Calculated properties

## rock-salt magnesia, boron dopant on an oxygen site, neutral, 3 unpaired electrons
DFT-PBEsol results
B–Mg distance to the 6 nearest Mg neighbors: 2.21 angstrom
harmonic boron–magnesium stretch constant for the 6 closest magnesium atoms: 5.3 eV/Å²